Within LAK on r2SCAN geometries, an O atom (bonded to 2 Ga and 1 Zn; 3.03 Å from the defect) at an O vacancy holding one H (charge -1; as H on metal; the missing O was bonded to 1 Ga and 2 Zn; nearest metals Ga at 1.8 Å, Zn at 2.1 Å, In at 2.5 Å, Zn at 3.0 Å and Zn at 3.4 Å) in a-InGaZnO4 (remark: such values missed their lab check; a learned potential made the glass; metals trap two of the electrons, and in HSE06 such forms are almost never as stable as charge +1; includes a lasting rearrangement of the glass) is found to have a C_Q(¹⁷O) of 4.97 MHz.